vdW-DF2 run on GeSb2Te4 (R3m) finished: E_f = -0.12 eV per atom; vs expt.: GeSb2Te4 (layered tetradymite-like, R-3m): formation enthalpy -79.14 kJ/mol (298 K, silver-saturated, extrapolated from 455-505 K, EMF of galvanic cells)
rev-vdW-DF2 run on WMoS2Te2 (P-6m2), As-for-S substitution (As_{S}), 1 of 8 replaced finished: substitution energy = 1.33 eV
r2SCAN+D3(BJ) run on VS2O8 (R3), F-for-O substitution (F_{O}) (site 8 of 8), 1 of 24 replaced finished: net spin magnetisation per cell = 4 μ_B, max. atomic spin moment m_s = 1.445 μ_B
SevenNet-0+D3(BJ) (machine-learned potential) run on Zn2SnGeO6 (C2/m) finished: bulk modulus B_0 = 119 GPa